| formula | space group | case | method | remark | result |
|---|---|---|---|---|---|
| Al4 B4 Cr3 Mn1 | Cm, no. 8 | - | DFT-PBEsol | - | density of states within about 0.4 eV of the Fermi energy 0.571 states/eV per atom; excess enthalpy over a mechanical mixture of Cmmm MnAlB and Cmmm CrAlB 1.682 meV/atom |
| Ge4 La2 Pd1 Rh1 | Pm, no. 6 | neutral V_Ge (site 2 of 4), 32-atom host supercell | hybrid DFT (HSE06) | - | density of states within about 0.4 eV of the Fermi energy 0.386 states/eV per atom |
| Y6AlSb2 | P-62m | - | DFT-PBEsol | - | V/N 27.2 Å3/atom |
| LaY4Al2 | R-3m | - | r2SCAN+SOC | - | density of states within about 0.2 eV of the Fermi energy 0.821 states/eV per atom |
| Ga3 Rh2 Ru1 | P4/mmm, no. 123 | - | PET-MAD-S 1.6 (machine-learned potential) | - | V/N 13.5 Å3/atom |
| ikunolite (Bi4S3) | R-3m | P substituting for S (6-fold site), 1 in 12 | DFT (r2SCAN) | doubtful: it includes the strain energy of another functional's geometry | substitution energy E_sub 0.98 eV |
| O1 Sc2 Zr1 | Cmmm, no. 65 | - | DFT-PBEsol | - | density of states within about 0.4 eV of the Fermi energy 0.892 states/eV per atom; polycrystalline shear modulus in the Voigt-Reuss-Hill approximation 51.57 GPa; E_VRH 132.5 GPa; Poisson's ratio from the Hill-averaged bulk and shear moduli 0.285; aggregate compressional wave velocity VP 5.969 km s⁻¹; aggregate shear-wave velocity VS 3.275 km s⁻¹ |
| Co1 Mn2 O6 | - | two-dimensional structure | HISS | - | calculated width of the largest electronic gap close to EF 3.800 eV; calculated energy of the lowest unoccupied state relative to the highest occupied state 3.800 eV; maximum site-projected spin moment 2.818 μB |
| Mg1 Pt1 Zr2 | P4mm, no. 99 | neutral V_Zr (13-fold site), 32-atom host supercell | AM05 | - | density of states within about 0.4 eV of the Fermi energy 0.668 states/eV per atom |
| Ga4TeSe3 | P21/m | neutral Se-on-Ga antisite (site 1 of 4), 32-atom cell, from the pure elements | rVV10 | - | E_f 2.14 eV |
| Ni2 Sc1 Ti1(110) surface | P4/mmm, no. 123 | 6.4 Å slab | BEEF-vdW | - | density of states within about 0.2 eV of the Fermi energy 0.823 states/eV per atom |
| Cd1 Ga4 O7 | C2/c, no. 15 | neutral O_i, 24-atom host supercell | evGW0@r2SCAN | - | calculated width of the largest electronic gap close to EF 4.221 eV; calculated energy of the lowest unoccupied state relative to the highest occupied state 4.221 eV |
| Ga1 In2 P3 | Cm, no. 8 | - | hybrid DFT (HSE06) | - | formation energy from the elements -0.37 eV/atom |
| Ba4Mn3NiAs4N2 | P1 | - | DFT (r2SCAN) | doubtful | V/N 22.8 Å3/atom |
| Ir2 Sn3 | C2/c, no. 15 | - | hybrid DFT (HSE06) | doubtful: it includes the strain energy of another functional's geometry | formation energy from the elements -0.32 eV/atom |
| Ti5Nb | Amm2 | (010) surface, 4.9 Å film | DFT (r2SCAN) | - | work function 3.41 eV |
| Cu2 Lu1 O4 | I41/a, no. 88 | Cd_Cu, 1 in every 8 substituted | PBEsol+DMFT | - | maximum instantaneous local moment of a d shell 0.877 μB |
| Ge1 Pd3 Ru1 Si3 | Pm, no. 6 | - | vdW-DF-cx | - | formation energy from the elements -0.50 eV/atom |
| Ga1 P1 Sb1 Sr2 | P21/m, no. 11 | - | DFT (r2SCAN) | - | lattice parameter a 7.393 Å; unit-cell parameter b 4.444 Å; c lattice constant 9.712 Å; mass density 4.341 g/cm^3; mean distance to the closest neighbouring atom 2.633 Å; conventional-cell β 107.5 ° |
| Al3 Rh7(100) surface | C2/m, no. 12 | 12.8 Å slab | r2SCAN-L | - | calculated band-gap energy 0.00 eV |
| Ca1 Fe2 Si2(101) surface | I4/mmm, no. 139 | 10.8 Å slab | hybrid DFT (HSE06) | doubtful: it includes the strain energy of another functional's geometry | γ_surf 1.50 J/m^2 |
| Ag5 Bi1 Te6(010) surface | C2/m, no. 12 | 18.6 Å slab | DFT-PBEsol | - | work function 4.81 eV |
| Ni2 Pd1 Pt1 Si2 | P4mm, no. 99 | Co_Ni, 1 in every 8 substituted | MGGAC | - | density of states within about 0.4 eV of the Fermi energy 0.186 states/eV per atom |
| trigonal lithium niobate | - | Se_O, 1 in every 24 substituted | r2SCAN+D3(BJ) | - | substitution energy E_sub 5.42 eV |
| Ag1 W1(001) surface | Cmme, no. 67 | 9.3 Å slab | r2SCAN+D3(BJ)-ATM | doubtful: it includes the strain energy of another functional's geometry | γ_surf 1.35 J/m^2 |
| Ni12 Sb3 V1 | P4/mmm, no. 123 | - | N12 | - | formation energy from the elements -0.30 eV/atom |
| Hf5 Te4 | I4/m, no. 87 | Y_Hf (12-fold site), x_Y = 10% | hybrid DFT (HSE06) | - | density of states within about 0.4 eV of the Fermi energy 0.469 states/eV per atom |
| Ga4 In2 S3 Te3 | Cm, no. 8 | - | SCAN+rVV10 | - | V/N 26.8 Å3/atom |
| In5Al2N2P5 | Imm2 | neutral In-on-Al antisite (next to 4 P), 28-atom cell, from the pure elements | DFT (LDA) | doubtful: it includes the strain energy of another functional's geometry | E_f 0.84 eV |
| dititanium carbide | I41/amd, no. 141 | Ga_Ti, 1 in every 16 substituted | DFT (LDA) | doubtful: it includes the strain energy of another functional's geometry | substitution energy E_sub 1.98 eV |
| Mg4 Se1 Te7 Zn4 | Pmm2, no. 25 | - | PET-OMat-S (machine-learned potential) | - | V/N 31.1 Å3/atom |
| Fe2 Ni1 Pt3(110) surface | P4/mmm, no. 123 | 7.6 Å slab | hybrid DFT (HSE06) | doubtful: the run may have ended in a false, metastable or unconverged electronic or spin state | work function 4.66 eV |